At the r2SCAN+rVV10 level, Pd(111)/InSe(0001) [P6_3/mmc] (remark: this method failed a lab check: work of separation) shows a work of separation of 1.10 J/m^2.
At the r2SCAN+rVV10 level, Hf(0001)/cubic ZnS(110) (remark: this method failed a lab check: work of separation) shows a work of separation of 2.38 J/m^2.
At the r2SCAN+rVV10 level, Mo(110)/CaF2(110), lattice match 2 (remark: this method failed a lab check: work of separation) shows a work of separation of 0.678 J/m^2.
According to r2SCAN+rVV10, PbF2(110)/PbBi2S4(001) has a work of separation of 0.496 J/m^2, a shortest distance across the interface of 2.44 Å and an interfacial dipole shift of -1.33 eV.
At the r2SCAN+rVV10 level, trigonal La2O3(0001)/BaO(100) shows a work of separation of 0.541 J/m^2, a shortest distance across the interface of 2.24 Å and an interfacial dipole shift of 1.12 eV.
At the r2SCAN+rVV10 level, Ta2N(10-10)/Mo2C(010) shows a work of separation of 6.93 J/m^2, a shortest distance across the interface of 2.13 Å and a work function difference (Ta2N minus Mo2C) of -0.184 eV.
According to r2SCAN+rVV10, 1T'-MoTe2(001)/SnO2(110) (remark: this method failed a lab check: work of separation) has a work of separation of 0.485 J/m^2.
According to r2SCAN+rVV10, rhombohedral Al2O3(01-12)/AlInN2(010) [wurtzite (10-10)] has a work of separation of 1.39 J/m^2, a shortest distance across the interface of 1.97 Å and an interfacial dipole shift of -0.186 eV.
At the r2SCAN+rVV10 level, Fm-3m CdO(100) on P42/mnm SnO2(100), fit 2 shows a work of separation of 0.705 J/m^2, a shortest distance across the interface of 2.05 Å and an interfacial dipole shift of -2.21 eV.
At the r2SCAN+rVV10 level, Pt2B(10-10)/AlN(10-10) (remark: this method failed a lab check: work of separation) shows a work of separation of 2.47 J/m^2.
According to r2SCAN+rVV10, CdF2(110)/GaP(110) has a work of separation of 1.47 J/m^2, a shortest distance across the interface of 1.92 Å and an interfacial dipole shift of -0.933 eV.
According to r2SCAN+rVV10, cubic ZnS(100)/SrBr2(001) has a work of separation of 0.708 J/m^2, a shortest distance across the interface of 2.48 Å and an interfacial dipole shift of 1.45 eV.
According to r2SCAN+rVV10, Ti2Se(100)/LiCl(100) (remark: this method failed a lab check: work of separation) has a work of separation of 0.634 J/m^2.
According to r2SCAN+rVV10, YGe(010)/KZnF3(110) (remark: this method failed a lab check: work of separation) has a work of separation of 1.38 J/m^2.
At the r2SCAN+rVV10 level, SrO(100)/CsAgO(110), lattice match 2 shows a work of separation of 0.602 J/m^2, a shortest distance across the interface of 2.57 Å and an interfacial dipole shift of 0.939 eV.
At the r2SCAN+rVV10 level, KMgF3(100)/Sr2Nb2O7(010), lattice match 2 shows a work of separation of 1.02 J/m^2, a shortest distance across the interface of 2.08 Å and an interfacial dipole shift of 0.0880 eV.